When TlCrAsO6 (space group No. 5) is calculated with DFT (r2SCAN), the site-resolved magnetic moment (Cr) is 1.64 μB. We ran r2SCAN+rVV10 on BaGa4Te7 (space group No. 31) and found that its zz component of the Ba electric-field-gradient tensor in its principal axis system is -2.54 ×10²¹ V/m², its EFG asymmetry parameter η at the Ba site is 0.48, its absolute value of the nuclear quadrupole coupling constant of barium is 14.5 MHz and its highest nuclear quadrupole resonance frequency of barium is 7.53 MHz.